Simulation summary

crystal, case, method, remark, result
amorphous InGaZnO4, "In atom (with a share of the trapped electrons; neighbours O at 2.11, 2.13, 2.27 and 2.56 Å; nearest metal In at 2.94 Å; 3.6 Å from the defect) at interstitial H (charge -1; as a hydroxyl; nearest metals Zn at 2.2 Å, Ga at 2.2 Å, Ga at 2.6 Å, Zn at 2.8 Å and In at 3.1 Å)", LAK ΔSCF on r²SCAN geometries, "not checked against measurements; a learned potential made the glass; metals trap two of the electrons, and in HSE06 such forms are almost never as stable as charge +1; includes a lasting rearrangement of the glass; without the cell's charged background, about 0.2 eV higher per unit of positive charge", core-level In 3d binding-energy shift (relative to its element's mean in the defect-free film) -0.30 eV
cubic In₂O₃, "missing In atom adjacent to a H interstitial, charge -2, on the In site with 6 O at 2.13 to 2.23 Å, atom: In with 6 O at 2.08 to 2.26 Å, 3.3 Å from the defect", HSE06 ΔSCF on r²SCAN geometries, "such values missed their lab check, which had only other elements", core-level In 3d binding-energy shift (relative to the same site in the perfect crystal) -1.02 eV; core-level In 3d binding-energy shift (relative to the mean over In's sites in the perfect crystal) -1.07 eV